DFT results

According to HISS, an O vacancy near the interface of SiO2 on Si(001) (model 3) (0.4 Å into the amorphous SiO2 from interface 1, at a site bonded to 2 Si) (remark: one site in one model; a metastable level in HSE06; the same calculation in HSE06 missed its lab check) has an Et − Ev (+2/+1), Si of 0.38 eV.
At the HISS level, an O vacancy near the interface of HfO2/SiO2 on Si(001) (model 2) (in amorphous HfO2, 3.7 Å away from interface 3, which is the second interface between SiO2 and HfO2, with 3 bonds to Hf) (remark: one site in one model; a metastable level in HSE06; the same calculation in HSE06 missed its lab check) shows an Et − Ev (+1/0), Si of 1.36 eV.